Simulation summary

| formula | system | functional | remark | mean formation energy per adsorbate (9.1 per nm², against CH4(g), NH3(g) and H2(g)) [eV] | mean formation energy per adsorbate (9.9 per nm², against CH4(g), NH3(g) and H2(g)) [eV] |
|---|---|---|---|---|---|
| Al-terminated Ni<sub>2</sub>Al<sub>3</sub>(10-11) with an adlayer of CN | in-plane cell area 1.21 nm² | RPBE//rev-vdW-DF2 | not checked against measurements; the surface itself rearranges | 2.94 | 3.02 |